According to ωB97M-V/SMD//B3LYP-D4, the fourth transition state in the aqueous cleavage of the Si-N bond of Si(OSiH3)3-NHSiH3 (a cluster model of silicon oxynitride) by F⁻ (3 further explicit waters, etchant at 1 mol/L, associative path; at this point: Si-N breaks) has a bond order (Wiberg) of the Si–N linkage to the departing fragment of 0.11, an intrinsic atomic orbital (IAO) charge on the Si center of 1.86 e and an IAO charge q(N) of the leaving atom of -0.99 e. According to ωB97M-V/SMD//B3LYP-D4, the second transition state in the aqueous cleavage of the Si-N bond of SiF3-N(SiH3)2 (a cluster model of silicon nitride) by acid hydrolysis with H3O⁺ (3 further explicit waters, etchant at 1 mol/L, associative path; at this point: 2 H transfers) has a bond order (Wiberg) of the Si–N linkage to the departing fragment of 0.78, an intrinsic atomic orbital (IAO) charge on the Si center of 1.97 e and an IAO charge q(N) of the leaving atom of -1.33 e. According to ωB97M-V/SMD//B3LYP-D4, the third transition structure along the Si–N scission pathway for the aqueous reaction of HF with silicon nitride modeled as a Si(NH2)2F-NHSiH3 cluster (1 further explicit water, etchant at 1 mol/L, associative path; at this point: Si-N breaks) has a bond order (Wiberg) of the Si–N linkage to the departing fragment of 0.05, an intrinsic atomic orbital (IAO) charge on the Si center of 1.96 e and an IAO charge q(N) of the leaving atom of -1.03 e. According to ωB97M-V/SMD//B3LYP-D4, the first transition state in the aqueous cleavage of the Si-N bond of SiH2(NH2)-NHSiH3 (a cluster model of hydrogen-rich nitride or polysilazane) by F⁻ (3 further explicit waters, etchant at 1 mol/L, associative path; at this point: Si-F forms) has a bond order (Wiberg) of the Si–N linkage to the departing fragment of 0.81, an intrinsic atomic orbital (IAO) charge on the Si center of 1.23 e, an IAO charge q(N) of the leaving atom of -1.19 e and a Wiberg bond index of the forming Si–F bond of 0.03. According to ωB97M-V/SMD//B3LYP-D4, the first intermediate in the aqueous cleavage of the Si-N bond of Si(NH2)(OH)2-NH2 (a cluster model of silicon nitride) by F⁻ (3 further explicit waters, etchant at 1 mol/L, associative path; at this point: adduct) has a bond order (Wiberg) of the Si–N linkage to the departing fragment of 0.72, an intrinsic atomic orbital (IAO) charge on the Si center of 1.83 e, an IAO charge q(N) of the leaving atom of -1.01 e and a bond order (Wiberg) of the new Si–F linkage of 0.44. At the ωB97M-V/SMD//B3LYP-D4 level, the first transition state in the aqueous cleavage of the Si-N bond of Si(NH2)(OH)2-NH2 (a cluster model of silicon nitride) by acid hydrolysis with H3O⁺ (3 further explicit waters, etchant at 1 mol/L, associative path; at this point: Si-O forms) shows a bond order (Wiberg) of the Si–N linkage to the departing fragment of 0.54, an intrinsic atomic orbital (IAO) charge on the Si center of 1.88 e, an IAO charge q(N) of the leaving atom of -0.79 e and a Wiberg bond index of the forming Si–O bond of 0.05. At the ωB97M-V/SMD//B3LYP-D4 level, TS1 of aqueous Si-N scission by OH⁻ (silicon nitride modeled as the cluster Si(NHSiH3)2(OH)-NHSiH3) (3 further explicit waters, etchant at 1 mol/L, associative path; at this point: Si-O forms) shows a bond order (Wiberg) of the Si–N linkage to the departing fragment of 0.76, an intrinsic atomic orbital (IAO) charge on the Si center of 1.75 e, an IAO charge q(N) of the leaving atom of -1.18 e and a Wiberg bond index of the forming Si–O bond of 0.17. According to ωB97M-V/SMD//B3LYP-D4, the fifth transition state in the aqueous cleavage of the Si-N bond of Si(NH2)2(OH)-NHSiH3 (a cluster model of silicon nitride) by water (3 further explicit waters, in pure water, associative path; at this point: Si-N breaks) has a bond order (Wiberg) of the Si–N linkage to the departing fragment of 0.22, an intrinsic atomic orbital (IAO) charge on the Si center of 1.77 e and an IAO charge q(N) of the leaving atom of -0.96 e. At the ωB97M-V/SMD//B3LYP-D4 level, Si(NHSiH3)(NH2)2-NH2 in water (starting structure, before any attack on the bond at the dash) shows a bond order (Wiberg) of the Si–N linkage to the departing fragment of 0.81, an intrinsic atomic orbital (IAO) charge on the Si center of 1.74 e, an IAO charge q(N) of the leaving atom of -1.05 e, an ε_HOMO of -9.282 eV and a LUMO level (possibly a diffuse orbital) of 0.824 eV. At the ωB97M-V/SMD//B3LYP-D4 level, the intermediate in the aqueous cleavage of the Si-N bond of Si(CH3)(OH)2-NHSiH3 (a cluster model of SiCN) by HF (3 further explicit waters, etchant at 1 mol/L, associative path; at this point: adduct) shows a bond order (Wiberg) of the Si–N linkage to the departing fragment of 0.34, an intrinsic atomic orbital (IAO) charge on the Si center of 1.81 e, an IAO charge q(N) of the leaving atom of -0.94 e and a bond order (Wiberg) of the new Si–F linkage of 0.51. At the ωB97M-V/SMD//B3LYP-D4 level, the second intermediate that forms as the H2PO4⁻ ion splits the Si–N bond of an aqueous SiF3-N(SiH3)2 cluster used to model Si3N4 (3 further explicit waters, etchant at 1 mol/L, associative path; at this point: adduct) shows a bond order (Wiberg) of the Si–N linkage to the departing fragment of 0.73, an intrinsic atomic orbital (IAO) charge on the Si center of 1.95 e, an IAO charge q(N) of the leaving atom of -1.33 e and a bond order (Wiberg) of the new Si–O linkage of 0.62. At the ωB97M-V/SMD//B3LYP-D4 level, the second intermediate in the aqueous cleavage of the Si-N bond of Si(NHSiH3)(NH2)2-NH2 (a cluster model of silicon nitride) by F⁻ (3 further explicit waters, etchant at 1 mol/L, associative path; at this point: adduct) shows a bond order (Wiberg) of the Si–N linkage to the departing fragment of 0.43, an intrinsic atomic orbital (IAO) charge on the Si center of 1.75 e, an IAO charge q(N) of the leaving atom of -0.79 e and a bond order (Wiberg) of the new Si–F linkage of 0.45. According to ωB97M-V/SMD//B3LYP-D4, the third transition state in the aqueous cleavage of the Si-N bond of Si(NH2)2(OH)-NHSiH3 (a cluster model of silicon nitride) by HF (3 further explicit waters, etchant at 1 mol/L, associative path; at this point: 3 H transfers) has a bond order (Wiberg) of the Si–N linkage to the departing fragment of 0.76, an intrinsic atomic orbital (IAO) charge on the Si center of 1.77 e and an IAO charge q(N) of the leaving atom of -1.18 e. At the ωB97M-V/SMD//B3LYP-D4 level, the second intermediate in the aqueous cleavage of the Si-N bond of Si(NH2)2F-NHSiH3 (a cluster model of silicon nitride) by water (helped by F⁻) (3 further explicit waters, etchant at 1 mol/L, associative path; at this point: adduct) shows a bond order (Wiberg) of the Si–N linkage to the departing fragment of 0.74, an intrinsic atomic orbital (IAO) charge on the Si center of 1.80 e, an IAO charge q(N) of the leaving atom of -1.19 e and a bond order (Wiberg) of the new Si–O linkage of 0.74. At the ωB97M-V/SMD//B3LYP-D4 level, the third transition state in the aqueous cleavage of the Si-N bond of Si(NHSiH3)(OSiH3)(OH)-NHSiH3 (a cluster model of silicon oxynitride) by OH⁻ (3 further explicit waters, etchant at 1 mol/L, associative path; at this point: Si-N breaks) shows a bond order (Wiberg) of the Si–N linkage to the departing fragment of 0.20, an intrinsic atomic orbital (IAO) charge on the Si center of 1.82 e and an IAO charge q(N) of the leaving atom of -0.97 e. According to ωB97M-V/SMD//B3LYP-D4, the fourth intermediate in the aqueous cleavage of the Si-N bond of Si(OH)-NH at a corner of the cage Si4(NH)6, whose other corners bear H (a cluster model of silicon nitride) by water (helped by H3PO4) (3 further explicit waters, etchant at 1 mol/L, associative path; at this point: adduct) has a bond order (Wiberg) of the Si–N linkage to the departing fragment of 0.38, an intrinsic atomic orbital (IAO) charge on the Si center of 1.73 e and an IAO charge q(N) of the leaving atom of -0.94 e.